Calculated properties

Compound & System & Theory & Remark & Result \\
\hline
gas-phase dissociation AlH2(NEtMe2) → AlH2 + NEtMe2 & - & CCSD(T)//ωB97X-D3(BJ) & not checked against measurements & bond dissociation energy at 0 K 1.22 eV \\
OH-terminated amorphous SiO$_{2}$ (4.1 OH nm⁻²) & band of the bend of OH bonded to Si (mixed with the antisymmetric Si-O stretch of OH bonded to Si; motion of the slab's own bonds; the 2nd highest in wavenumber of 4 such; one mode per cell) at the reacting site before the step O-H* + HfCl4 → O-HfCl3* + HCl, lateral cell size 1.5 nm² & r2SCAN+rVV10 & such values missed their lab check in r2SCAN+rVV10; one small patch, and a learned potential made the glass & harmonic wavenumber 1034 cm-1 \\
baddeleyite-type hafnium dioxide & substitutional sulfur on the oxygen site (S$_\text{O}$), O site with Hf coordination number 3 and average bond distance 2.08 Å, supercell moment 0 μB for charge +6, 1 μB for charge +5, metastable atomic arrangement for charge +5 & HISS & it has rearranged away from the named sites; the same atoms are lower as another defect; one charge is never the lowest (negative U); an unsure charge correction; the carrier changes its orbital on the way; the host also self-traps holes; such barriers missed their lab check, and real ones can be far lower & classical barrier to hole trapping by the defect in charge state +5, from configuration-coordinate curves 0.03 eV; Marcus barrier height for hole trapping at the defect with charge +5 0.14 eV \\
a free-standing (001) film of 2 cation layers cut from polar orthorhombic (Pca21) Hf0.5Zr0.5O2 & polar axis c, Hf and Zr in alternate planes, with 2 H2O taken up on each face per 26 Å² cell & one-shot HSE06 on r2SCAN+rVV10 orbitals and geometries & not checked against measurements; it may have no barrier to the lower form; sensitive to the arrangement of H; only metastable; the k-mesh can miss a band edge & surface ionization energy at the positive end of the polarization 6.23 eV; ionization potential of the negatively polarized surface 6.55 eV; electron affinity χ of the positively poled surface 0.69 eV; E$_{ea}$ (negatively polarised face) 1.01 eV; calculated energy band gap (counting any surface states) 5.54 eV \\
pair of neutral P atoms in vacuum & lowest electronic state found, head-on collision, vs. center-of-mass energy & scalar-relativistic Hartree-Fock & not checked against measurements & minimum interatomic separation R$_{min}$ in a collision at 1 eV 1.574 angstrom; minimum interatomic separation R$_{min}$ in a collision at 3 eV 1.508 angstrom; minimum interatomic separation R$_{min}$ in a collision at 10 eV 1.369 angstrom; minimum interatomic separation R$_{min}$ in a collision at 30 eV 1.177 angstrom; minimum interatomic separation R$_{min}$ in a collision at 100 eV 0.886 angstrom; minimum interatomic separation R$_{min}$ in a collision at 300 eV 0.629 angstrom \\
anatase TiO2 with 2 Zn for Ti and 4 Ta for Ti in 12 formula units & lowest arrangement found, stress-free, space group P-1 & r2SCAN+rVV10 & not checked against measurements & maximum O displacement from the ideal position 0.17 angstrom \\
Pca2₁ HfO$_{2}$ with 6.25% Al on cation sites, compensated by vacancies on 1.56% of O sites & biaxially strained (-3%) (001) film, one Hf$_{30}$Al$_{2}$O$_{63}$ special quasi-random supercell, monodomain state, direction 1 the long axis and direction 3 the polar axis, with P measured from fluorite & DFT (LDA) & not checked against measurements & stiffness tensor element c$_{44}$ 81 GPa; stiffness tensor element c$_{55}$ 88 GPa; stiffness tensor element c$_{66}$ 140 GPa \\
H(ads) on Mo$_{3}$Si(110) (Si termination, Br precoverage 7.4 nm⁻²) & simulation cell of 1.35 nm² in the surface plane & RPBE//rev-vdW-DF2 & the same calculation in rev-vdW-DF2 missed its lab check on clean surfaces & formation energy E$_{f}$ with respect to gaseous H$_{2}$ 0.01 eV; change in adsorption energy relative to the clean surface (positive = weaker binding) -0.05 eV \\